First-principles data

NpI3 [P63/m], (0001) surface, 6.8 Å film | PBEsol (remark: not the ground state) | max. atomic spin moment ms: 4.019 μ_B
NbVO5 [Pmn2_1, orthorhombic], Mo incorporated on the Nb sublattice, 12.5% Mo substitution | r²SCAN (remark: doubtful: differences from other cells or methods may come from unequal k-meshes, smearings or other settings) | max. atomic spin moment ms: 0.639 μ_B
FeTa2O6(010) surface [C2/m, monoclinic], 5.6 Å thin film | r²SCAN | max. atomic spin moment ms: 3.538 μ_B
AgNiO2(001) surface [C2/c, monoclinic], 9.9 Å thin film | HSE06 | max. atomic spin moment ms: 0.948 μ_B
Cr3Ta2NbC6 [P3m1] | HISS | max. atomic spin moment ms: 2.444 μ_B
VNCl4 [P-1], Si substituting for N, 1 in 6 | rVV10 (remark: doubtful: differences from other cells or methods may come from unequal k-meshes, smearings or other settings) | max. atomic spin moment ms: 1.730 μ_B
CsNiC2N2Cl [I4/mmm, tetragonal] | rMGGAC | max. atomic spin moment ms: 1.670 μ_B
SrCr4Se8 [R-3m, rhombohedral] | HSE06 | max. atomic spin moment ms: 3.029 μ_B
BaMnO3 [R3m] | r²SCAN+rVV10 | max. atomic spin moment ms: 2.548 μ_B; vs measured: BaMnO3 (hexagonal, P63/mmc): ordered moment 3 μB (for Mn, 1.8 K)
Tl2MnSnCl6 [R-3, rhombohedral] | PBEsol+SOC (remark: not the ground state) | max. atomic spin moment ms: 4.381 μ_B | largest absolute orbital contribution to an atom's magnetic moment: 0.004 μ_B
HgCoC4N4Se4 [I-4, tetragonal] | Hartree-Fock | max. atomic spin moment ms: 2.835 μ_B
InAl3P4 [R3m], neutral In-on-P antisite (site 1 of 4), 32-atom cell | vdW-DF-cx | max. atomic spin moment ms: 0.000 μ_B
Fe5CoPt4 [Pmmm, orthorhombic] | HSE06 | max. atomic spin moment ms: 3.546 μ_B
PbMn2Br6, two-dimensional structure | BEEF-vdW | max. atomic spin moment ms: 4.464 μ_B
orthorhombic LaInO3, Re incorporated on the In sublattice, site fraction 1/8 | r²SCAN (remark: doubtful: differences from other cells or methods may come from unequal k-meshes, smearings or other settings) | max. atomic spin moment ms: 1.195 μ_B
BaTiV2O8 [P-3m1, trigonal], Br incorporated on the O sublattice (1-fold site), site fraction 1/24 | r²SCAN+D3(BJ)-ATM (remark: doubtful: the run may have ended in a false, metastable or unconverged electronic or spin state) | max. atomic spin moment ms: 0.507 μ_B
OsHBr4Cl2 [P-1, triclinic] | r²SCAN+D3(BJ) | max. atomic spin moment ms: 1.957 μ_B | E_mix (ref. OsHBr6 and OsHCl6, both C2/m): 1.813 meV atom⁻¹
NiF4 [P-1, triclinic] | r²SCAN+rVV10 | max. atomic spin moment ms: 1.750 μ_B
YHBrI, neutral Br-site vacancy in a sheet, 36-atom supercell | r²SCAN+rVV10 (remark: doubtful: differences from other cells or methods may come from unequal k-meshes, smearings or other settings) | max. atomic spin moment ms: 0.059 μ_B
MnAuO3 [P2_1/m, monoclinic] | GAM (remark: not the ground state) | max. atomic spin moment ms: 3.765 μ_B
KMnSbI6 [P312, trigonal] | HSE06 | max. atomic spin moment ms: 4.706 μ_B
RuGaF6 [R-3, rhombohedral] | r²SCAN | max. atomic spin moment ms: 0.734 μ_B
Ba2CuP2O8, thin (001)-oriented layer, ~13 Å thick, outermost O replaced by Se | EV93 | max. atomic spin moment ms: 0.460 μ_B
NiSO4 [Cmcm, orthorhombic] | PBEsol+U (remark: not the ground state) | max. atomic spin moment ms: 1.809 μ_B; vs measured: ordered moment 2.1 μB (orthorhombic, for Ni, 4.2 K)